{"compound": "clean tungsten (110) versus OH-terminated amorphous SiO2 (4.1 OH/nm²)", "system": "initial uptake of HfCl4 after the inhibitor butyl(dimethylamino)dimethylsilane (100 Pa; a layer with a one-molecule gap in each cell wherever it stays), precursor at 10 Pa", "method": "transition-state theory on rev-vdW-DF2//r²SCAN+rVV10 (no better than guessing on published processes)", "remark": "this method missed its lab check on sticking probabilities; first steps on ideal surfaces, not a film's selectivity; one patch of a glass that a learned potential made; the slab has a lower form; this approach missed its lab check on selectivity; uptake on SiO2 may be too high; uptake on W(110) is rough", "log10 of the uptake rate ratio of W(110) to SiO2 at 150 °C": -0.2, "log10 of the uptake rate ratio of W(110) to SiO2 at 250 °C": -0.1, "log10 of the uptake rate ratio of W(110) to SiO2 at 350 °C": 0.0}